DFT results

| crystal | space group | method | remark | volume dependence of the magnetic moment, ∂ln m/∂ln V | K [GPa] |
|---|---|---|---|---|---|
| tetragonal intermetallic FeNiPt4Ga2 | #123 | DFT-r2SCAN | - | 0.73 | 207 |
| tetragonal molybdenum chromium platinum nitride (Mo2CrPtN) | #123 | DFT-r2SCAN | - | 1.91 | 240 |
| hexagonal hafnium titanium cobalt telluride (Hf3Ti3CoTe2) | #189 | DFT-r2SCAN | - | 7.30 | 131 |
| cubic intermetallic MnZn7 | #225 | DFT-r2SCAN | - | 0.97 | 90.9 |
| tetragonal Ag5OF4 | #87 | DFT-r2SCAN | - | 0.18 | 75.6 |
| Sc6CuIn2 | P-62m | DFT-r2SCAN | - | -0.15 | 70.7 |
| rhombohedral lanthanum rhodium oxide (LaRh4O8) | #166 | DFT-r2SCAN | - | 0.11 | 109 |
| tetragonal intermetallic WPt6In | #123 | DFT-r2SCAN | - | 2.95 | 245 |
| orthorhombic tungsten manganese boride (W3Mn3B4) | #38 | DFT-r2SCAN | - | 1.98 | 271 |
| tetragonal calcium cobalt gold nitride (Ca2CoAuN) | #123 | DFT-r2SCAN | - | 1.02 | 79.2 |
| trigonal vanadium iron gallium carbide (VFeGaC) | #164 | DFT-r2SCAN | - | 1.26 | 182 |
| tetragonal intermetallic NbVIr2 | #123 | DFT-r2SCAN | - | 2.31 | 279 |
| hexagonal intermetallic Y3Zr3RuBi2 | #189 | r2SCAN+rVV10 | - | 1.15 | 79.2 |
| FeRhPt6 | P4/mmm | DFT-r2SCAN | - | 1.17 | 252 |
| orthorhombic intermetallic Co5NiAl6 | #65 | DFT-r2SCAN | - | 2.20 | 177 |
| trigonal intermetallic CoNi2 | #164 | DFT-r2SCAN | - | 0.49 | 221 |
| rhombohedral cerium platinum aluminum germanide (CePtAl4Ge2) | #166 | DFT-r2SCAN | - | 0.68 | 90.3 |
| Pr7Co6Al7 | P4/mbm | DFT-r2SCAN | 4f moments left out | 4.11 | 68.9 |
| tetragonal intermetallic CoNi4 | #87 | DFT-r2SCAN | - | 0.74 | 216 |
| trigonal intermetallic TaMo3Fe8 | #156 | DFT-r2SCAN | - | 0.92 | 203 |
| orthorhombic intermetallic La4Y3 | #71 | DFT-r2SCAN | - | 1.97 | 27.8 |
| Cu3ZnCr8Se16 | R3m | DFT-r2SCAN | - | 0.56 | 79.5 |
| orthorhombic intermetallic Ti6Rh5Pd | #71 | DFT-r2SCAN | - | 1.94 | 197 |
| tetragonal barium rhodium platinum nitride (Ba2RhPtN) | #123 | r2SCAN+rVV10 | - | 2.15 | 69.2 |